Compound & Symmetry & Case & Method & Remark & Result \\
\hline
monoclinic chromium manganese zinc fluoride (Cr2MnZnF8) & #12 & - & DFT (PBEsol) & not the ground state & shear modulus (Hill average) 26.08 GPa; Young's modulus (Hill average) 71.08 GPa; largest spin moment on one atom 4.295 μB; Poisson's ratio (Hill average) 0.363; longitudinal speed of sound in a polycrystal 5.405 km/s; transverse speed of sound in a polycrystal 2.507 km/s \\
B19 TiAu(100) surface & - & 4.6 Å thick & DFT (PBEsol) & - & surface energy 1.72 J/m² \\
rhombohedral Mo2S3Se & #160 & neutral selenium-site vacancy (VSe) (site 1 of 2), 36-atom simulation cell, with respect to the elemental phases & rVV10 & - & formation energy 2.37 eV \\
hexagonal V-Sn compound VSn(10-10) surface & #191 & 12.5 Å thick & HISS & - & density of states within about 0.2 eV of the Fermi level 0.424 states/eV per atom \\